According to PET-OMat-S (machine-learned potential), Be2Zn2CdSSe4 (Imm2) has an E_f of -0.71 eV/atom.
At the PBEsol level, the (100) surface of Sc5GeTe5 (C2/m) (18.1 Å film) shows a DOS within ~0.2 eV of EF of 0.377 states/eV per atom.